* Hf₀.₅Zr₀.₅O₂ + 6.25 at.% Al (cation basis), orthorhombic Pbca, antipolar, with 1.56% of O sites empty to balance the dopant charge, in-plane lattice fixed to the polar phase's (111) plane at +2% biaxial strain, most stable orientation of this phase, one Hf₁₅Zr₁₅Al₂O₆₃ special quasirandom structure: DFT-r2SCAN (remark: not checked against measurements) calculated band gap (counting any defect levels) 4.28 eV
* bare Mo(110), F atom (bonded to 3 Mo of the surface; one of 3 alike) of the adsorbed product of the step WF4* → WF3* + F* (earlier: WF6 dissociates at its bond to F, then the fragment gives F to the face), coverage 0.89 per nm²: r2SCAN+rVV10 (remark: the product may have lower forms) minimum F–Mo bond distance to the substrate 2.12 Å, length of the longest bond from fluorine to surface molybdenum 2.30 Å, vertical offset Δz from the highest non-H atom of the pre-adsorption surface 1.5 Å
* amorphous 2:1:3 indium-gallium-zinc oxide, O atom (bonded to 3 In and 1 Zn; 3.61 Å from the defect) at interstitial H (charge +1; as a hydroxyl; nearest metals Zn at 2.5 Å, In at 2.7 Å, In at 2.7 Å, In at 2.7 Å and Zn at 2.9 Å): DFT-r2SCAN (remark: such values missed their lab check; a learned potential made the glass; includes a lasting rearrangement of the glass) C_Q(¹⁷O) -3.22 MHz, electric-field-gradient (EFG) asymmetry η 0.40
* the reactant complex of the gas-phase protolysis TaCl5 + CH3CH(CH3)OH → Ta(CH3CH(CH3)O)Cl4 + HCl, singlet: ωB97X-D3(BJ) entropy relative to the separated reactants at 298 K and 1 bar -163.1 J/(mol K), Hirshfeld group charge Q of the atoms originating from the first reactant -0.25 e
* amorphous InGaZnO₄, O atom (bonded to 2 In and 2 Zn at 2.01 to 2.14 Å), defect-free, melt-quenched sample 5: r2SCAN with semicore states (remark: such values missed their lab check; a learned potential made the glass) C_Q(¹⁷O) -3.26 MHz
* wurtzite AlN with Sc on 33.3% of the cation sites, (0001) film at +3% biaxial strain, one quasi-random Al32Sc16N48 cell, single domain: r2SCAN+rVV10 (remark: not checked against measurements; functionals disagree widely) effective piezoelectric coefficient d33,f of a clamped film along the film normal 26.72 pm/V
* the gas-phase reaction WF6 + SiF(OH)(OSiH3)2 → W(OSiF(OSiH3)2)F5 + HF, second reactant: a molecular model of a silanol beside a fluoride; surface modeled: silica: ωB97M-V//ωB97X-D3(BJ) (remark: not checked against measurements) ΔH_rxn at 298 K -5.6 kJ/mol, reaction Gibbs free energy (T = 100 °C, p = 1 bar) 9.2 kJ/mol, reaction Gibbs free energy (T = 200 °C, p = 1 bar) 13.5 kJ/mol, reaction Gibbs free energy (T = 300 °C, p = 1 bar) 17.8 kJ/mol, reaction Gibbs free energy (T = 400 °C, p = 1 bar) 22.0 kJ/mol
* polar orthorhombic (Pca21) HfO2 with W on 12.5% of the cation sites and compensating vacancies on 6.25% of the cation sites, stress-free, one quasi-random Hf26W4O64 cell, uniform polarization reversal through the tetragonal structure: DFT-r2SCAN (remark: not checked against measurements; the tetragonal structure is distorted) polarization reversal barrier 94.2 meV per formula unit, reaction energy of polarization switching, E_final − E_initial, without dopant rearrangement 54.8 meV per formula unit, P_s = ΔP/2 along the c axis 47.4 μC/cm²
* F₂ adsorbate on a hydroxylated TiO₂(001) anatase surface with a terminal OH coverage of 4.7 per nm², associative (non-dissociative) adsorption at 0.78 nm⁻²: rev-vdW-DF2//r2SCAN+rVV10 (remark: not checked against measurements; the real surface's reconstruction is left out; at best metastable, as a reacted form is lower in r2SCAN+rVV10) E_ads (negative for stable adsorption) -0.28 eV
* C₂H₅(ads) on W(110): r2SCAN+rVV10//rev-vdW-DF2 (remark: the same calculation in rev-vdW-DF2 missed its lab check) formation energy (reference species: CH₄(g), H₂(g)) 0.28 eV
* amorphous Al₂O₃ with 7.2 OH/nm², reaction [C4H9O3P]H* + Mo(NtBu)2(NMe2)2 → [C4H9O3P]Mo(NtBu)2(NMe2)* + HNMe2 (Mo(NtBu)2(NMe2)2 = bis(tert-butylimido)bis(dimethylamido)molybdenum) at a full inhibitor layer of butylphosphonic acid (bound by BuPO3H2 + OH* → PC4H10O3* + H2O; 5.4 per nm²), less one molecule per cell,, 1.11 nm² supercell, gas pressure 10 Pa: transition-state theory on rev-vdW-DF2//r2SCAN+rVV10 (remark: not checked against measurements; a chelated product may be lower; an upper limit; crowded by its periodic images; one patch of a glass that a learned potential made; the reference layer relaxed to a lower form; the slab has a lower form; with estimated vibrations) log10(net TOF / s⁻¹) at 150 °C, without competing reactions 4.2, log10(net TOF / s⁻¹) at 250 °C, without competing reactions 4.1, log10(net TOF / s⁻¹) at 350 °C, without competing reactions 4.0
* the reaction RhCp(CO)* → Rh(Cp)* + CO* on Rh(211): r2SCAN+rVV10//rev-vdW-DF2 (remark: this method puts whole depositions too far uphill; the slab's lower magnetic state isn't used) reaction energy with each species adsorbed separately -0.14 eV
* TiN(001)/amorphous Al₂O₃/TiN(001) with an excess of 5.2 O atoms nm⁻², O atom (bonded to 3 Al at 1.76 to 2.13 Å; 3.8 Å into the amorphous Al2O3 from the electrode's outer plane) in a stack: LAK ΔSCF on r2SCAN geometries (remark: atoms' shifts narrowly missed their lab check; one small model of the interface; the stack has a lower, rebuilt form; the shift's zero is unsure by a few tenths of an eV) O 1s binding energy shift relative to the average in amorphous Al₂O₃ at 3 to 5.5 Å from the metal -0.23 eV
* Hf(NEt2)4 adsorbed on bare Ru(0001), coverage 0.63 per nm², intact: rev-vdW-DF2 shortest Hf-Ru bond length between adsorbate and surface 2.86 Å
* free pair of neutral magnesium and indium atoms, lowest-lying state found, unrestricted orbitals: scalar-relativistic r2SCAN total spin squared ⟨S²⟩ at an interatomic distance of 0.2 Å 0.75, total spin squared ⟨S²⟩ at an interatomic distance of 0.25 Å 0.75, total spin squared ⟨S²⟩ at an interatomic distance of 0.3 Å 0.75, total spin squared ⟨S²⟩ at an interatomic distance of 0.35 Å 0.75, total spin squared ⟨S²⟩ at an interatomic distance of 0.4 Å 0.76, total spin squared ⟨S²⟩ at an interatomic distance of 0.45 Å 0.76
* an extra Zr atom in amorphous Ti42C17N41, relaxed from the largest voids, mean over sites: DFT-r2SCAN (remark: a learned potential made the glass) net Bader charge on Zr at the saddle point of the lowest-barrier jump 2.09 e, V_Bader(Zr) at the lowest-barrier saddle point 12.5 Å3, Zr magmom at the transition state of the easiest hop 0.0 Bohr magnetons, nearest-neighbour distance of Zr at the saddle point of the lowest-barrier hop 2.08 Å